Calculated properties

K$_2$Be$_2$O$_3$ in P2$_1$/c | r2SCAN meta-GGA | electron density-of-states effective mass: 0.50 m_e | 300 K effective density of conduction-band states N$_C$: 8.9e+18 cm⁻³ | energy separation to the next conduction band: 1.46 eV | hole effective mass m$_h$*: 2.3 m_e | hole density-of-states effective mass: 2.6 m_e | N$_v$ at room temperature: 1.1e+20 cm⁻³
MgSbF$_5$ in P2$_1$/c | r2SCAN meta-GGA | electron density-of-states effective mass: 0.93 m_e | 300 K effective density of conduction-band states N$_C$: 2.3e+19 cm⁻³ | energy separation to the next conduction band: 0.51 eV | hole effective mass m$_h$*: 3.2 m_e | hole density-of-states effective mass: 6.6 m_e | N$_v$ at room temperature: 4.2e+20 cm⁻³
SrTiN$_2$ in P4/nmm | r2SCAN meta-GGA | electron density-of-states effective mass: 1.1 m_e | 300 K effective density of conduction-band states N$_C$: 2.8e+19 cm⁻³ | energy separation to the next conduction band: 1.65 eV | hole effective mass m$_h$*: 0.60 m_e | hole density-of-states effective mass: 1.7 m_e | N$_v$ at room temperature: 5.8e+19 cm⁻³
Rb$_2$Cu$_2$MnCl$_6$ in C2/m | r2SCAN+U+rVV10 | electron density-of-states effective mass: 0.46 m_e | 300 K effective density of conduction-band states N$_C$: 7.9e+18 cm⁻³ | energy separation to the next conduction band of the same spin: 0.77 eV | hole effective mass m$_h$*: 5.8 m_e | hole density-of-states effective mass: 7.4 m_e | N$_v$ at room temperature: 5e+20 cm⁻³
Rb$_2$NaPaSe$_4$ in P2/m | r2SCAN+rVV10 | electron density-of-states effective mass: 16 m_e | 300 K effective density of conduction-band states N$_C$: 1.6e+21 cm⁻³ | energy separation to the next conduction band: 0.01 eV | hole effective mass m$_h$*: 2.0 m_e | hole density-of-states effective mass: 3.0 m_e | N$_v$ at room temperature: 1.3e+20 cm⁻³
C$_{30}$H$_{18}$F$_4$ in P$\bar{1}$ | r2SCAN+rVV10 | electron density-of-states effective mass: 3.4 m_e | 300 K effective density of conduction-band states N$_C$: 1.6e+20 cm⁻³ | energy separation to the next conduction band: 0.72 eV | hole effective mass m$_h$*: 7.9 m_e | hole density-of-states effective mass: 6.0 m_e | N$_v$ at room temperature: 3.7e+20 cm⁻³
Ba2CaAmO6 in P21/c | r2SCAN meta-GGA | electron density-of-states effective mass: 7.4 m_e | 300 K effective density of conduction-band states N$_C$: 5.1e+20 cm⁻³ | energy separation to the next conduction band of the same spin: 0.00 eV | opposite-spin CB edge relative to the overall CB minimum: 1.47 eV | hole effective mass m$_h$*: 11 m_e | hole density-of-states effective mass: 8.6 m_e
Na$_8$Sb$_2$Po in Immm | r2SCAN+rVV10 | electron density-of-states effective mass: 0.12 m_e | 300 K effective density of conduction-band states N$_C$: 9.8e+17 cm⁻³ | energy separation to the next conduction band: 1.51 eV | hole effective mass m$_h$*: 0.69 m_e | hole density-of-states effective mass: 1.4 m_e | N$_v$ at room temperature: 4e+19 cm⁻³
CoMn$_4$O$_8$ in R$\bar{3}$m | r2SCAN+U | electron density-of-states effective mass: 2.1 m_e | 300 K effective density of conduction-band states N$_C$: 7.9e+19 cm⁻³ | energy separation to the next conduction band of the same spin: 0.13 eV | opposite-spin CB edge relative to the overall CB minimum: 0.51 eV | hole effective mass m$_h$*: 1.8 m_e | hole density-of-states effective mass: 2.9 m_e
Cs$_4$PuF$_7$ in C2/m | r2SCAN meta-GGA | electron density-of-states effective mass: 11 m_e | 300 K effective density of conduction-band states N$_C$: 8.9e+20 cm⁻³ | energy separation to the next conduction band of the same spin: 0.05 eV | opposite-spin CB edge relative to the overall CB minimum: 0.50 eV | hole density-of-states effective mass: 14 m_e | N$_v$ at room temperature: 1.4e+21 cm⁻³
CaPbLa$_2$O$_6$ in R3 | r2SCAN meta-GGA | electron density-of-states effective mass: 0.85 m_e | 300 K effective density of conduction-band states N$_C$: 2e+19 cm⁻³ | energy separation to the next conduction band: 2.32 eV | hole effective mass m$_h$*: 2.3 m_e | hole density-of-states effective mass: 4.8 m_e | N$_v$ at room temperature: 2.6e+20 cm⁻³
Ca$_5$AsN$_5$ in Pbcm | r2SCAN meta-GGA | electron density-of-states effective mass: 0.41 m_e | 300 K effective density of conduction-band states N$_C$: 6.7e+18 cm⁻³ | energy separation to the next conduction band: 0.49 eV | hole effective mass m$_h$*: 2.9 m_e | hole density-of-states effective mass: 4.7 m_e | N$_v$ at room temperature: 2.5e+20 cm⁻³
Na2Nb2SeS3 in P3m1 | r2SCAN meta-GGA | electron density-of-states effective mass: 2.2 m_e | 300 K effective density of conduction-band states N$_C$: 8e+19 cm⁻³ | energy separation to the next conduction band: 0.52 eV | hole effective mass m$_h$*: 0.68 m_e | hole density-of-states effective mass: 0.68 m_e | N$_v$ at room temperature: 1.4e+19 cm⁻³
KLi$_2$LaBr$_6$ in R3 | r2SCAN+rVV10 | electron density-of-states effective mass: 48 m_e | 300 K effective density of conduction-band states N$_C$: 8.3e+21 cm⁻³ | energy separation to the next conduction band: 0.04 eV | hole effective mass m$_h$*: 5.8 m_e | hole density-of-states effective mass: 9.0 m_e | N$_v$ at room temperature: 6.8e+20 cm⁻³
Ag$_5$(PO$_4$)F$_2$ in Amm2 | r2SCAN meta-GGA | electron density-of-states effective mass: 0.46 m_e | 300 K effective density of conduction-band states N$_C$: 7.8e+18 cm⁻³ | energy separation to the next conduction band: 3.50 eV | hole effective mass m$_h$*: 1.8 m_e | hole density-of-states effective mass: 5.5 m_e | N$_v$ at room temperature: 3.2e+20 cm⁻³
CsCm$_2$Br$_6$ in P$\bar{3}$1m | r2SCAN+rVV10 | electron density-of-states effective mass: 15 m_e | 300 K effective density of conduction-band states N$_C$: 1.4e+21 cm⁻³ | energy separation to the next conduction band of the same spin: 0.05 eV | hole density-of-states effective mass: 21 m_e | N$_v$ at room temperature: 2.3e+21 cm⁻³
C16H10N4O8Zn2 in P21/c | r2SCAN+rVV10 | electron density-of-states effective mass: 11 m_e | 300 K effective density of conduction-band states N$_C$: 8.5e+20 cm⁻³ | energy separation to the next conduction band: 0.00 eV | hole effective mass m$_h$*: 3.7 m_e | hole density-of-states effective mass: 3.9 m_e | N$_v$ at room temperature: 1.9e+20 cm⁻³
cubic perovskite CsVF$_3$ | r2SCAN+U | electron density-of-states effective mass: 5.1 m_e | 300 K effective density of conduction-band states N$_C$: 2.9e+20 cm⁻³ | energy separation to the next conduction band of the same spin: 0.00 eV | hole effective mass m$_h$*: 21 m_e | hole density-of-states effective mass: 45 m_e | N$_v$ at room temperature: 7.5e+21 cm⁻³
Rb$_4$Pa$_3$NpS$_{12}$ in Im$\bar{3}$m | r2SCAN+rVV10 | electron density-of-states effective mass: 3.3 m_e | 300 K effective density of conduction-band states N$_C$: 1.5e+20 cm⁻³ | energy separation to the next conduction band of the same spin: 0.05 eV | opposite-spin CB edge relative to the overall CB minimum: 0.57 eV | hole effective mass m$_h$*: 1.4 m_e | hole density-of-states effective mass: 3.6 m_e
C9H14CdKN3O10 in P-1 | r2SCAN+rVV10 | electron density-of-states effective mass: 9.4 m_e | 300 K effective density of conduction-band states N$_C$: 7.3e+20 cm⁻³ | energy separation to the next conduction band: 0.06 eV | hole effective mass m$_h$*: 31 m_e | hole density-of-states effective mass: 12 m_e | N$_v$ at room temperature: 1.1e+21 cm⁻³
FeOF in P42/m | r2SCAN+U | electron density-of-states effective mass: 26 m_e | 300 K effective density of conduction-band states N$_C$: 3.4e+21 cm⁻³ | energy separation to the next conduction band of the same spin: 0.00 eV | hole effective mass m$_h$*: 3.5 m_e | hole density-of-states effective mass: 7.6 m_e | N$_v$ at room temperature: 5.3e+20 cm⁻³
SiH$_2$Cl$_6$ in C2/c | r2SCAN+rVV10 | electron density-of-states effective mass: 0.76 m_e | 300 K effective density of conduction-band states N$_C$: 1.7e+19 cm⁻³ | energy separation to the next conduction band: 0.49 eV | hole effective mass m$_h$*: 7.7 m_e | hole density-of-states effective mass: 14 m_e | N$_v$ at room temperature: 1.3e+21 cm⁻³
promethium uranium sulfide Pm6US12 in R-3 | r2SCAN+rVV10 | electron density-of-states effective mass: 20 m_e | 300 K effective density of conduction-band states N$_C$: 2.3e+21 cm⁻³ | energy separation to the next conduction band: 0.33 eV | hole effective mass m$_h$*: 3.8 m_e | hole density-of-states effective mass: 8.9 m_e | N$_v$ at room temperature: 6.7e+20 cm⁻³
silver tantalate in R$\bar{3}$ | r2SCAN meta-GGA | electron density-of-states effective mass: 1.1 m_e | 300 K effective density of conduction-band states N$_C$: 2.7e+19 cm⁻³ | energy separation to the next conduction band: 1.31 eV | hole effective mass m$_h$*: 2.7 m_e | hole density-of-states effective mass: 9.9 m_e | N$_v$ at room temperature: 7.8e+20 cm⁻³
RbYPuCl6 in P-31c | r2SCAN+rVV10 | electron density-of-states effective mass: 7.8 m_e | 300 K effective density of conduction-band states N$_C$: 5.4e+20 cm⁻³ | energy separation to the next conduction band of the same spin: 0.00 eV | opposite-spin CB edge relative to the overall CB minimum: 0.14 eV | hole density-of-states effective mass: 24 m_e | N$_v$ at room temperature: 2.9e+21 cm⁻³
CaZn(CO$_3$)$_2$ in R$\bar{3}$ | r2SCAN meta-GGA | electron density-of-states effective mass: 1.1 m_e | 300 K effective density of conduction-band states N$_C$: 3e+19 cm⁻³ | energy separation to the next conduction band: 0.74 eV | hole effective mass m$_h$*: 2.7 m_e | hole density-of-states effective mass: 7.1 m_e | N$_v$ at room temperature: 4.7e+20 cm⁻³
CaInP in Pnma | r2SCAN+rVV10 | electron density-of-states effective mass: 2.6 m_e | 300 K effective density of conduction-band states N$_C$: 1e+20 cm⁻³ | energy separation to the next conduction band: 0.00 eV | hole effective mass m$_h$*: 0.23 m_e | hole density-of-states effective mass: 0.80 m_e | N$_v$ at room temperature: 1.8e+19 cm⁻³
Tl$_2$Cu$_2$NiF$_6$ in C2/m | r2SCAN+U | electron density-of-states effective mass: 0.83 m_e | 300 K effective density of conduction-band states N$_C$: 1.9e+19 cm⁻³ | energy separation to the next conduction band of the same spin: 0.28 eV | hole effective mass m$_h$*: 36 m_e | hole density-of-states effective mass: 27 m_e | N$_v$ at room temperature: 3.5e+21 cm⁻³
MgV4Sb2(PO4)6 in C2 | r2SCAN+U | electron density-of-states effective mass: 22 m_e | 300 K effective density of conduction-band states N$_C$: 2.5e+21 cm⁻³ | energy separation to the next conduction band of the same spin: 0.00 eV | hole density-of-states effective mass: 20 m_e | N$_v$ at room temperature: 2.2e+21 cm⁻³ | energy separation to the next valence band of the same spin: 0.00 eV
CuPH$_2$Se$_4$ in P1 | r2SCAN meta-GGA | electron density-of-states effective mass: 2.2 m_e | 300 K effective density of conduction-band states N$_C$: 8.2e+19 cm⁻³ | energy separation to the next conduction band: 1.10 eV | hole effective mass m$_h$*: 1.5 m_e | hole density-of-states effective mass: 1.9 m_e | N$_v$ at room temperature: 6.7e+19 cm⁻³
Ra$_2$HgSn in Fm$\bar{3}$m | r2SCAN meta-GGA | electron density-of-states effective mass: 0.76 m_e | 300 K effective density of conduction-band states N$_C$: 1.6e+19 cm⁻³ | energy separation to the next conduction band: 0.96 eV | hole effective mass m$_h$*: 0.77 m_e | hole density-of-states effective mass: 2.6 m_e | N$_v$ at room temperature: 1e+20 cm⁻³
CsHgIBr$_2$ in P2$_1$/m | r2SCAN+rVV10 | electron density-of-states effective mass: 0.50 m_e | 300 K effective density of conduction-band states N$_C$: 9e+18 cm⁻³ | energy separation to the next conduction band: 0.41 eV | hole effective mass m$_h$*: 1.5 m_e | hole density-of-states effective mass: 3.0 m_e | N$_v$ at room temperature: 1.3e+20 cm⁻³